Task: estimate the ωB97X-D3(BJ) result for gaseous Rh(O2CH)3⁻ (doublet, anion of: tris(formato)rhodium).
Answer: Hirshfeld partial charge on rhodium 0.49 e, least positive Hirshfeld charge on one formato ligand -0.52 e, most positive Hirshfeld charge on one formato ligand -0.44 e, spin population (Hirshfeld) of the rhodium atom 0.91, lowest Hirshfeld spin population on one formato ligand 0.01 and highest Hirshfeld spin population on one formato ligand 0.04

Q: What does harmonic transition-state theory on RPBE//rev-vdW-DF2 give for CH3C(O)CHC(O)O* → CH3C(O)CHCO* + O* on Cu(111)?
A: The log10 k_fwd (s⁻¹) at 200 °C is 4.8, the log10 k_fwd (s⁻¹) at 300 °C is 6.4, the log10 k_fwd (s⁻¹) at 400 °C is 7.5 and the base-10 logarithm of the per-site reverse rate constant in s⁻¹ at 300 °C and unit coverages is 12.6.

Task: estimate the transition-state theory on r2SCAN+rVV10 result for the reaction [C6H6N]* + Ru(tmm)(CO)3 → [C6H6N]Ru(tmm)(CO)2* + CO (Ru(tmm)(CO)3 = tricarbonyl(trimethylenemethane)ruthenium) at a full inhibitor layer of aniline (bound by aniline + OH* → C6H6N* + H2O; 4.5 per nm²) on amorphous Al2O3 with 7.2 OH per nm² (1.11 nm² cell, gas at 10 Pa) (remark: not checked against measurements; from a constrained structure, not a true saddle; one patch of a glass that a learned potential made; the slab has a lower form; with estimated vibrations).
Answer: base-10 logarithm of the Arrhenius A factor for reaction from the adsorbed precursor state in s⁻¹ at 250 °C 12.0 and log10 of the surface reaction rate constant relative to the adsorbed state, k in s⁻¹, T = 250 °C -56.3

Q: What does LAK on r2SCAN geometries give for an In atom (neighbours O at 2.06, 2.13, 2.18, 2.21, 2.22 and 2.33 Å; nearest metal Ga at 3.02 Å; 3.66 Å from the defect) at an O vacancy holding one H (charge 0; as H on metal; the missing O was bonded to 3 In and 1 Ga; nearest metals Ga at 1.9 Å, In at 2.6 Å, In at 2.6 Å, In at 3.2 Å and Ga at 3.2 Å) in low-density a-InGaZnO4 (ρ = 5.53 g/cm³) (remark: not checked against measurements; a learned potential made the glass; the isotropic part lacks core polarization; this form is never the stable one in HSE06)?
A: The isotropic hyperfine parameter a for In-115 is 25.2 MHz, the principal value of A(¹¹⁵In) with the smallest magnitude is 22.6 MHz, the intermediate-magnitude principal value of the ¹¹⁵In hyperfine tensor is 23.1 MHz and the ¹¹⁵In hyperfine interaction along the principal axis of strongest coupling is 29.9 MHz.

Task: estimate the r2SCAN on r2SCAN+rVV10 geometries result for a surface Ti atom (bonded to 8 Si, and to F of the adsorbate; 0.1 Å above the adsorbate-free surface's top heavy atom) beside intact adsorbed WF6 on pristine (001) facet of C54-type TiSi2 (surface coverage 0.64 nm⁻²) (remark: the thin slab distorts; the surface is metastable, as it has a lower form; at best metastable, as a reacted form is lower).
Answer: atoms-in-molecules (AIM) charge on Ti in the ground state 1.44 e and final-state partial charge on Ti from Bader analysis, including the charge of the core hole 1.04 e

Q: What does r2SCAN ΔSCF on r2SCAN+rVV10 geometries give for a surface Ru atom (bonded to 9 Ru, and to O of the adsorbate; 1.2 Å below the adsorbate-free surface's top heavy atom) beside intact adsorbed O2 on Ru(0001) surface with a 1/4 ML p(2×2) oxygen adlayer in hcp hollow sites (surface coverage 0.99 nm⁻²) (remark: at best metastable, as a reacted form is lower)?
A: The Ru 3d5/2 BE (vs. E_F, one-point calibration to experiment) is 279.79 eV, the Ru 3d5/2 binding energy shift relative to the substrate peak is -0.20 eV, the initial-state contribution to the substrate-referenced ruthenium 3d5/2 binding-energy shift is -0.16 eV and the Ru 3d5/2 XPS shift due to final-state effects, measured from the substrate's own peak is -0.04 eV.

Q: What does DD-RSH-CAM give for Sr incorporated on the Zn sublattice (SrZn) in B4 zinc monoxide?
A: The minimum Sr–O interatomic distance in charge state +2 is 2.26 angstrom, the Sr dopant offset from the lattice site at q = +2 is 0.89 angstrom, the minimum Sr–O interatomic distance in charge state 0 is 2.27 angstrom and the Sr dopant offset from the lattice site at q = 0 is 0.02 angstrom.

Q: What does transition-state theory on optB88-vdW//r2SCAN+rVV10 give for the reaction Ru(tmm)(CO)3 → Ru(tmm)(CO)2* + CO (Ru(tmm)(CO)3 = tricarbonyl(trimethylenemethane)ruthenium) at a full inhibitor layer of benzotriazole (bound by benzotriazole + NH2* → C6H4N3* + NH3; 3.4 per nm²), less one molecule per cell, on a-Si3N4 with 4.3 NH2/nm² and 4.3 NH/nm² (A = 1.16 nm², P = 10 Pa) (remark: not checked against measurements; an unconfirmed saddle; its edge-sharing tetrahedra may be unusually reactive; one patch of a glass that a learned potential made; the slab has a lower form; with estimated vibrations)?
A: The log10 of the site-normalised net rate (s⁻¹) at 150 °C, parallel reactions not considered is -10.5, the log10 of the site-normalised net rate (s⁻¹) at 250 °C, parallel reactions not considered is -8.5 and the log10 of the site-normalised net rate (s⁻¹) at 350 °C, parallel reactions not considered is -7.2.

Q: What does transition-state theory on optB88-vdW//r2SCAN+rVV10 give for triethylaluminium adsorbed on a full inhibitor layer of (dimethylamino)trimethylsilane (bound by SiMe3(NMe2) + H* → SiC3H9* + C2H7N; 0.7 per nm²) on SiOCH model surface of methylated a-SiO2 (2.8 Si-CH3/nm², 1.4 OH/nm²) (A = 1.45 nm², P = 10 Pa) (remark: not checked against measurements; one patch of a glass that a learned potential made; the slab may have a lower form; with estimated vibrations)?
A: The log10 θ_eq of the intact molecule at 250 °C, neglecting reactions is -6.7.

Task: estimate the HSE result for interstitial Ag in wurtzite GaN (P63mc) (in its lowest form at each charge) (remark: not checked against measurements).
Answer: formation enthalpy change ΔH_f of the defect (q = +2, E_F = E_VBM) at -1.5% hydrostatic volumetric strain 384 meV, formation enthalpy change ΔH_f of the defect (q = +2, E_F = E_VBM) at +1.5% hydrostatic volumetric strain -371 meV, strain-induced shift in formation energy under -2% in-plane biaxial strain on (001), q = +2, E_F = E_VBM 794 meV, strain-induced shift in formation energy under +2% in-plane biaxial strain on (001), q = +2, E_F = E_VBM -509 meV, formation energy at -1% strain under [100] uniaxial stress relative to the unstrained crystal, charge state +2, energetically most favourable orientation, Fermi level at the valence band maximum 200 meV and formation energy at +1% strain under [100] uniaxial stress relative to the unstrained crystal, charge state +2, energetically most favourable orientation, Fermi level at the valence band maximum -67 meV

Q: What does HSE give for a dangling bond of Si3≡C• type near the SiO2 interface with both polar faces of 4H-SiC (model 3) (0.7 Å into the 4H-SiC from interface 2, the C face, (000-1), of 4H-SiC against SiO2, total charge 0, reaction: C• + H2 → C-H + H) (remark: one path at one site in one model; this method missed its lab check)?
A: The forward activation energy is 0.29 eV, the E_a,rev is 0.24 eV and the reaction energy is 0.04 eV.

Task: estimate the RPBE//r2SCAN+rVV10 result for the reaction H* + H* → H2(g) (recombinative desorption) at the two atoms of one dimer (Si-H and C-H) on H-passivated Si(001)-(2×1) (2.36 nm² supercell) (remark: not checked against measurements).
Answer: reaction energy including product desorption 1.99 eV, pre-desorption reaction energy (to adsorbed products) 2.00 eV and ΔE_des of the gaseous product -0.02 eV

Q: What does PBE0-D3(BJ)//ωB97X-D3(BJ) give for the gas-phase reaction HfCp2Cl2 + SiH3OH → Hf(OSiH3)Cp2Cl + HCl (second reactant: a molecular model of a lone silanol, in its smallest model; surface modeled: silica) (remark: not checked against measurements; the saddle lies below the separated products)?
A: The ΔH‡(298 K) relative to separated reactants on the singlet surface is 2.0 kJ mol⁻¹.

Task: estimate the r²SCAN result for a Zn atom (bonded to 4 O at 1.89 to 2.01 Å) in amorphous indium gallium zinc oxide with an atomic ratio of In:Ga:Zn = 1:3:2 (no defects, quench #5) (remark: such values missed their lab check; a learned potential made the glass).
Answer: ⁶⁷Zn quadrupole coupling C_Q (eQV_zz/h) 18.6 MHz and EFG asymmetry parameter η 0.61

Q: What does r2SCAN ΔSCF give for a Hf atom (bonded to 4 O at 2.02 to 2.30 Å, 1 C at 2.06 Å and 1 N at 2.19 Å; bonded to the added C; 2.3 Å into the monoclinic HfO2(010) from the electrode's outer plane) at C on O's site (2.2 Å into the monoclinic HfO2(010) from the electrode's outer plane) in a stack of MIM structure with a monoclinic HfO2(010) dielectric and TiN(001) electrodes (remark: atoms' shifts narrowly missed their lab check; one small model of the interface; the stack has a lower, rebuilt form; includes a wider rearrangement of the stack; without the defect, a final state screened by an electron from the metal, up to 1 eV under the poorly screened one; the frozen core made Hf's shifts 21% too large in test molecules)?
A: The Hf 4f binding energy shift with respect to the same atom without the defect is -1.00 eV.

Q: What does GGA-PBEsol give for α-PbO2-type TiO2 with 2 In for Ti and 1 W for Ti in 8 formula units (lowest arrangement found, stress-free) (remark: the same calculation in r2SCAN+rVV10 missed its lab check; these methods wrongly put other TiO2 phases below rutile; the α-PbO2-type cell's phonons weren't tested)?
A: The E − E_rutile is -73.7 meV per formula unit.